| Crystal | Symmetry | Case | Functional | Remark | Result |
|---|---|---|---|---|---|
| Ba | Fm-3m | (111) surface, 14.3 Å film | WC | doubtful: it includes the strain energy of another functional's geometry | surface energy σ 0.32 J/m² |
| CuAlTe2 | I-42d | (110) surface, 8.6 Å film | revPBE+D3(BJ) | - | CBM depth below vacuum 3.92 eV |
| MgAl2(010) surface | Cmmm, No. 65 | film thickness 18.9 Å | PBE | - | surface energy σ 0.76 J/m² |
| NaBaP | P-62m | (10-10) surface, 13.6 Å film | PBE | - | CBM depth below vacuum 1.78 eV |